Calculations on a pair made of H at an interstitial site and a B antisite on the N site in hexagonal boron nitride (expt. lattice, Q = -1) with r2SCAN (remark: such values missed their lab check, which had only other elements) yield an initial-state B 1s core-level binding energy shift relative to the pristine crystal for an atom 0.6 Å from the defect center of -6.31 eV, an initial-state B 1s core-level binding energy shift relative to the pristine crystal for an atom 1.4 Å from the defect center of -2.10 eV, a ΔEB(B 1s) relative to the perfect crystal (initial state, mean of 2 atoms 1.9 Å from the defect centre) of -2.81 eV, an initial-state B 1s core-level binding energy shift relative to the pristine crystal for an atom 2.6 Å from the defect center of -0.57 eV, a ΔEB(B 1s) relative to the perfect crystal (initial state, mean of 2 atoms 3.3 Å from the defect centre) of -0.56 eV and an initial-state B 1s core-level binding energy shift relative to the pristine crystal for an atom 3.4 Å from the defect center of -0.93 eV.